First-principles data

Crystal, Case, Method, Remark, "Apparent activation barrier, referenced to the gas-phase reactant [eV]"
surface reaction N2H4(ads) → 2 NH2(ads) on Mo(110) with CH2CHCH2 preadsorbed at a coverage of 2.7 nm⁻², in-plane cell area 1.12 nm², r2SCAN+rVV10//rev-vdW-DF2, the same calculation in rev-vdW-DF2 missed its lab check on clean surfaces' barriers; any barrier to entering the layer is left out, -0.96
the reaction NiCp2* → Ni(cyclo[CCHCHCHCH])(Cp)* + H* on Ni/Si-terminated NiSi(111) precovered with 2.6 H per nm², 1.54 nm² cell, rev-vdW-DF2, this method missed its lab check on clean surfaces' barriers; any barrier to entering the layer is left out, -0.50
SiI3N(C(CH3)(NCH(CH3)2))(CH(CH3)2)* → iPr-amd* + SiI3* on the Si-terminated NiSi2(111) surface, "iPr-amd: N,N'-diisopropylacetamidinate", optB88-vdW//rev-vdW-DF2, the same calculation in rev-vdW-DF2 missed its lab check, 1.01
"Al(CH3)3(ads) → Al(CH3)2(ads) + CH3(ads) on θ-CuAl2(001) (Al termination, acetylacetonate precoverage 2.2 nm⁻²)", "1.83 nm² cell, acac: acetylacetonate", RPBE//rev-vdW-DF2, "the layer has a lower arrangement that the search missed; the layer rearranges into a higher form than its reference, and a lower one may exist; the barrier may be too low, as DFT didn't follow the whole path; getting through the layer probably has a higher barrier", 1.84
the reaction C2H4* → CH2CH* + H* on Ir(111) precovered with 3.9 C per nm², 1.03 nm² cell, r2SCAN+rVV10//rev-vdW-DF2, the same calculation in rev-vdW-DF2 missed its lab check on clean surfaces' barriers; the search may have missed a lower arrangement of the layer; any barrier to entering the layer is left out, -0.97
the reaction cyclo[CH(CH3)CH2CH2CH2CH2]* → cyclo[C(CH3)CH2CH2CH2CH2]* + H* on Rh(111), -, RPBE//rev-vdW-DF2, -, 1.56
SiH2Cl2(ads) → SiHCl2(ads) + H(ads) on Ti5Si3(0001) with mixed Si/Ti termination, -, optB88-vdW//rev-vdW-DF2, the same calculation in rev-vdW-DF2 missed its lab check; the saddle has no imaginary mode on a rigid slab; the program warned about an electronic state; it probably has a faster way to split, -2.19
elementary step SiH3N(C(CH3)(NCH3))(CH3)* → SiH2N(C(CH3)(NCH3))(CH3)* + H* on the (0001) surface of cobalt, -, optB88-vdW//rev-vdW-DF2, "the same calculation in rev-vdW-DF2 missed its lab check; it probably has a faster way to split; only an estimate, as no saddle converged; a reactant or product has no intact minimum", -0.42
reaction Ru(PhEt)(chd)* → Ru(cyclo[CH2CHCHCHCHCH])(PhEt)* + H* on Ru(0001) precovered with 10.1 H per nm², "1.59 nm² cell, PhEt: ethylbenzene, chd: 1,3-cyclohexadiene", RPBE//rev-vdW-DF2, the search may have missed a lower arrangement of the layer; any barrier to entering the layer is left out, 1.48
"surface reaction SiCl3OH_ads → SiCl3_ads + OH_ads on tetragonal WSi2(112), Si termination", -, RPBE//rev-vdW-DF2, the saddle is mainly another motion than the bond's breaking, 0.93
"H abstraction from adsorbed BH2OC(CH3)(CHC(CH3)(O)), giving BHOC(CH3)(CHC(CH3)(O))* + H*, on Cu(111)", -, RPBE//rev-vdW-DF2, -, 1.83
"loss of one Cl atom from adsorbed SiClI3 to the surface, forming SiI3* and Cl*, on Si-terminated TaSi2(10-12)", -, RPBE//rev-vdW-DF2, "the path may rise further; only an estimate, as no saddle converged; further bonds break past the saddle", 0.73
surface step CH3C(CH3)C(CH3)CH3(ads) → CH3C(CH2)C(CH3)CH3(ads) + H(ads) on CsCl-structured RuSi(110) with mixed Ru/Si termination, -, RPBE//rev-vdW-DF2, -, 1.74
Si2H6* → 2 SiH3* on Si-terminated Mo5Si3(110), -, RPBE//rev-vdW-DF2, it probably has a faster way to split; a reactant or product has no intact minimum, 0.08
the reaction SiCl3OC(CH3)(CHC(CH3)(O))* → SiCl2OC(CH3)(CHC(CH3)(O))* + Cl* on Co/Si-terminated CoSi(100), -, optB88-vdW//rev-vdW-DF2, the same calculation in rev-vdW-DF2 missed its lab check, -1.53
N2H4(ads) → NH2NH(ads) + H(ads) on HfN(100) with mixed Hf/N termination, -, RPBE//rev-vdW-DF2, "the barrier may be too low, as DFT didn't follow the whole path", 0.10